{"compound": "LiReO3", "space_group": "R3c", "method": "r²SCAN", "net moment [μB/atom]": 0.00}